Q: What does DFT-LDA give for TiSrF₆ (space group R3̄m)?
A: The CBM effective mass is 4.24 m₀.

Q: What does r2SCAN meta-GGA give for GaAgOS (space group P2₁/c)?
A: The CBM effective mass is 0.33 m₀.

Task: estimate the r²SCAN+D3(BJ)-ATM result for NbBiO₄ (space group C2/c).
Answer: CBM effective mass 1.18 m₀

Q: What does DFT-LDA give for ZnMg₂S₂Se (space group Cmc2₁)?
A: The CBM effective mass is 0.20 m₀.